DFT results

Compound  Method  Remark  Transition-state Mo–Br bond length for the bond being broken [Å]  Length of the forming Br-Si bond in the transition state [Å]  ν‡ (magnitude of the imaginary frequency, fixed slab) [cm^-1]  Q_ads^TS (Bader, net) [e]  E_ZPE(TS) − E_ZPE(IS) [eV]
*MoO2Br2 + *Si → *MoO2Br + *SiBr on Mo(110)  rev-vdW-DF2  a lower path, on which other bonds change too, may exist  3.71  2.31  35  -2.16  0.00